Calculated properties

ScAg2 in I4/mmm, tetragonal was studied in PBEsol, where its ρ equals 8.009 g/cm^3, its average nearest-neighbor distance ⟨d_NN⟩ equals 2.878 Å, its a-axis length equals 3.502 Å, its c-axis length equals 8.812 Å and its ⟨d_NN⟩ (Ag site, 14-fold coordination) equals 3.065 Å. Measurements on ScAg2 (I4/mmm) find a = 3.519, c = 8.992 Å (MoSi2 type).

Mn2O3 in Cmcm, orthorhombic was studied in PBEsol, where its ρ equals 4.924 g/cm^3, its average nearest-neighbor distance ⟨d_NN⟩ equals 1.897 Å, its a-axis length equals 2.943 Å, its lattice constant b equals 9.893 Å, its c-axis length equals 14.63 Å and its closest interatomic contact involving manganese equals 1.779 Å. In experiments on Mn2O3 (α, Ia-3), the density is 4.89 g/cm³ (298 K).

PdNi6AgIn4 in Pmm2, orthorhombic was studied in PBE, where its ρ equals 8.357 g/cm^3, its average nearest-neighbor distance ⟨d_NN⟩ equals 2.569 Å, its a-axis length equals 4.432 Å, its lattice constant b equals 5.185 Å, its c-axis length equals 8.868 Å and its ⟨d_NN⟩ (Ag site, 9-fold coordination) equals 2.717 Å.

NiCoO2 in R-3m, rhombohedral was studied in PBE, where its ρ equals 6.376 g/cm^3, its average nearest-neighbor distance ⟨d_NN⟩ equals 1.844 Å, its a-axis length equals 2.829 Å, its c-axis length equals 16.86 Å and its ⟨d_NN⟩ (Ni site, 2-fold coordination) equals 1.823 Å.

Within PBE, TiWAl2Ni2 in Imm2, orthorhombic is found to have a ρ of 8.256 g/cm^3, an average nearest-neighbor distance ⟨d_NN⟩ of 2.539 Å, an a-axis length of 4.808 Å, a lattice constant b of 4.987 Å, a c-axis length of 6.761 Å and a ⟨d_NN⟩ (Ni site, 12-fold coordination) of 2.641 Å.

Within r2SCAN, LiCl in Pm-3m, cubic is found to have a ρ of 2.042 g/cm^3, an average nearest-neighbor distance ⟨d_NN⟩ of 2.819 Å, an a-axis length of 3.255 Å and a closest interatomic contact involving lithium of 2.819 Å. As measured, LiCl (Fm-3m) has a density of 2.068 g/cm³ (single crystal, 295 K).

Hf4CN3 in Pm-3m, cubic was studied in r2SCAN, where its ρ equals 13.61 g/cm^3, its average nearest-neighbor distance ⟨d_NN⟩ equals 2.271 Å, its a-axis length equals 4.542 Å and its ⟨d_NN⟩ (Hf site, 6-fold coordination) equals 2.271 Å.

BiNbI8 in C2/m was studied in PBE+D3(BJ), where its ρ equals 5.644 g/cm^3, its average nearest-neighbor distance ⟨d_NN⟩ equals 2.846 Å, its a-axis length equals 12.83 Å, its lattice constant b equals 8.411 Å, its c-axis length equals 9.429 Å and its cell angle beta (conventional cell) equals 130.4 °.